With PBEsol, we obtain for IrCoRu2Mo2Si6 in No. 42 ([010]–[001] shear strain: +3.6%) a softest optical mode frequency at q = 0 (negative if unstable) of 117.6 cm-1.

Calculations on SnSr2F8 in No. 12 with PBEsol yield a softest optical mode frequency at q = 0 (negative if unstable) of 90.46 cm-1, a direction-averaged optical dielectric constant of 2.236 and a directionally averaged long-wavelength refractive index of 1.495.

Calculations on RhPt in P4/nmm with HSE12 yield a softest optical mode frequency at q = 0 (negative if unstable) of 88.13 cm-1.

With r2SCAN+rVV10, we obtain for gamma-GeSe in P63mc a softest optical mode frequency at q = 0 (negative if unstable) of 20.25 cm-1.

With r2SCAN, we obtain for GaGd3O in No. 221 (uniaxially strained by -2.4% along [001]) (remark: not the ground state) a softest optical mode frequency at q = 0 (negative if unstable) of 83.09 cm-1.

Calculations on GaBiF6 in No. 148 with PET-MAD-S 1.6 (machine-learned potential) yield a softest optical mode frequency at q = 0 (negative if unstable) of 98.80 cm-1.

With HSE06, we obtain for NiIr5 in No. 123 (+1% (110) biaxial strain) a softest optical mode frequency at q = 0 (negative if unstable) of 75.58 cm-1.

With PBEsol, we obtain for ScK2CsP2O8 in No. 164 (uniaxially strained by -1.2% along [11-20]) a softest optical mode frequency at q = 0 (negative if unstable) of 45.60 cm-1, a direction-averaged optical dielectric constant of 3.064 and a directionally averaged long-wavelength refractive index of 1.750.